Simulation summary

rev-vdW-DF2 gives the dissociation of adsorbed CH3CHO into adsorbed CH2CHO and H on Mo(110) a C-H distance in the transition state (breaking bond) of 1.56 Å, a magnitude of the transition state's imaginary frequency (rigid slab) of 986 cm-1, a net Bader charge on the adsorbate in the transition state of -1.10 e and a zero-point correction to the forward barrier of -0.14 eV.
rev-vdW-DF2 gives the reaction CH3C(O)NCH* + O* → CH3C(O)NC* + OH* on Ru(0001) a C-H distance in the transition state (breaking bond) of 1.50 Å, a H-O distance in the transition state (forming bond) of 1.32 Å, a magnitude of the transition state's imaginary frequency (rigid slab) of 1587 cm-1, a net Bader charge on the adsorbate in the transition state of -1.42 e and a zero-point correction to the forward barrier of -0.20 eV.
rev-vdW-DF2 predicts that *CH2CHCHCHO + *O → *CH2CHCHCO + *OH on Ir(211) (remark: a much lower path may exist) has a C-H distance in the transition state (breaking bond) of 1.49 Å, a H-O distance in the transition state (forming bond) of 1.14 Å, a magnitude of the transition state's imaginary frequency (rigid slab) of 1009 cm-1, a net Bader charge on the adsorbate in the transition state of -0.98 e and a zero-point correction to the forward barrier of -0.16 eV.
rev-vdW-DF2 gives the dissociation of adsorbed CH3C(O)CHCHCHCH into adsorbed CH2C(O)CHCHCHCH and H on Rh(111) a C-H distance in the transition state (breaking bond) of 1.41 Å, a magnitude of the transition state's imaginary frequency (rigid slab) of 699 cm-1, a net Bader charge on the adsorbate in the transition state of -0.60 e and a zero-point correction to the forward barrier of -0.16 eV.